Compound; Method; Remark; Result
tetragonal AlInP2(100) [zincblende (110)]/hexagonal K3Bi(10-10) interface; r2SCAN+rVV10; -; "work of separation 0.692 J/m^2; closest atomic contact across the interface 3.00 angstrom; interfacial dipole energy 2.67 eV"
face-centered cubic Pd(100)/cubic YP(100) interface; r2SCAN+rVV10; -; "work of separation 3.18 J/m^2; closest atomic contact across the interface 2.60 angstrom; contact potential difference (CPD) 1.10 eV"
P63/mmc Ti2AlC(0001) on P63/mmc BN(0001); r2SCAN+rVV10; this method failed a lab check: work of separation; work of separation 1.15 J/m^2
trigonal PtSe2(0001)/cubic GeTe(111) interface; r2SCAN+rVV10; this method failed a lab check: work of separation; work of separation 0.348 J/m^2
thortveitite-type In2Si2O7(010)/trigonal HfS2(0001) interface; r2SCAN+rVV10; -; "work of separation 0.441 J/m^2; closest atomic contact across the interface 2.64 angstrom; interfacial dipole energy 0.711 eV"
cubic AgBr(110)/ferroelectric orthorhombic HfO2(110) interface; r2SCAN+rVV10; -; "work of separation 0.981 J/m^2; closest atomic contact across the interface 2.13 angstrom; interfacial dipole energy 1.15 eV"
pyrite CuS2(100)/hexagonal Ru(10-10) interface; r2SCAN+rVV10; -; "work of separation 3.51 J/m^2; closest atomic contact across the interface 2.25 angstrom; contact potential difference (CPD) 0.563 eV"
tetragonal Fe2B(001)/cubic ZrN(100) interface; r2SCAN+rVV10; -; "work of separation 2.88 J/m^2; closest atomic contact across the interface 1.53 angstrom; contact potential difference (CPD) 3.35 eV"
tetragonal Ba4As2O(001)/cubic Y2O3(110) interface; r2SCAN+rVV10; -; "work of separation 1.26 J/m^2; closest atomic contact across the interface 2.52 angstrom; interfacial dipole energy 0.713 eV"
Fm-3m Au(111) on P4/nmm InBi(001); r2SCAN+rVV10; -; "work of separation 0.930 J/m^2; closest atomic contact across the interface 2.89 angstrom; contact potential difference (CPD) 0.890 eV"
Ag(111) bonded to N-ended MoN(11−20); r2SCAN+rVV10; -; "work of separation 1.07 J/m^2; work of adhesion (limited to the metal's work of cohesion) 1.07 J/m^2; contact angle (CA) 97.7 °; interfacial spacing d 1.63 angstrom"
body-centered cubic Na(111)/hexagonal V2AlC(0001) interface, coincidence cell 2; r2SCAN+rVV10; -; "work of separation 1.41 J/m^2; closest atomic contact across the interface 2.86 angstrom; contact potential difference (CPD) -2.24 eV"
monoclinic Ni3Sn4(001)/cubic GeTe(100) interface; r2SCAN+rVV10; this method failed a lab check: work of separation; work of separation 1.04 J/m^2
orthorhombic PdF4(110)/hexagonal MoS2(0001) interface, coincidence cell 2; r2SCAN+rVV10; -; "work of separation 0.471 J/m^2; closest atomic contact across the interface 2.67 angstrom; interfacial dipole energy 3.23 eV"
Cu(111) bonded to CdF2(111); r2SCAN+rVV10; this method failed a lab check: a work of adhesion's change between two substrates; "work of separation 0.800 J/m^2; work of adhesion (limited to the metal's work of cohesion) 0.803 J/m^2; contact angle (CA) 125 °"
tetragonal Sr2TiO4(001)/orthorhombic SiS2(010) interface; r2SCAN+rVV10; -; "work of separation 0.287 J/m^2; closest atomic contact across the interface 3.24 angstrom; interfacial dipole energy 0.153 eV"
C2/c SrGeO3(10-1) on R-3m Sb2Te3(0001); r2SCAN+rVV10; -; "work of separation 0.289 J/m^2; closest atomic contact across the interface 3.01 angstrom; interfacial dipole energy 0.0579 eV"
hexagonal La(0001)/monoclinic HfO2(10-1) interface; r2SCAN+rVV10; this method failed a lab check: work of separation; work of separation 1.74 J/m^2
I41/amd Sn(100) on Cmcm TiSi2(001), fit 2; r2SCAN+rVV10; -; "work of separation 1.32 J/m^2; closest atomic contact across the interface 2.62 angstrom; contact potential difference (CPD) -0.427 eV"
rhombohedral Fe2O3(01-12)/cubic Si(110) interface; r2SCAN+rVV10; -; "work of separation 2.00 J/m^2; closest atomic contact across the interface 1.65 angstrom; interfacial dipole energy -0.539 eV"
Fm-3m Pt(111) on Cmc21 Al4CO4(110); r2SCAN+rVV10; this method failed a lab check: work of separation; work of separation 1.07 J/m^2
tetragonal HgCdTe2(001) [zincblende (100)]/trigonal CaMg2Bi2(10-11) interface; r2SCAN+rVV10; -; "work of separation 0.490 J/m^2; closest atomic contact across the interface 2.83 angstrom; interfacial dipole energy 0.592 eV"
delafossite PtCoO2(01-12)/tetragonal CdSiAs2(101) interface; r2SCAN+rVV10; this method failed a lab check: work of separation; work of separation 1.20 J/m^2
face-centered cubic Pt(100)/orthorhombic Cr3C2(001) interface; r2SCAN+rVV10; -; "work of separation 5.83 J/m^2; closest atomic contact across the interface 2.24 angstrom; contact potential difference (CPD) 1.05 eV"